Calculated properties

Compound & Symmetry & Case & Functional & Remark & Result \\
\hline
Ga1 Si1 Ti1 & Cmcm & +1.6% uniaxial strain along [010] & r2SCAN & - & lowest Γ-point phonon frequency excluding acoustic modes (imaginary reported as negative) 104.4 cm^-1 \\
VGe & P213 & - & PET-MAD-S 1.6 (machine-learned potential) & without LO-TO splitting & ω_max(Γ) 343 cm^-1 \\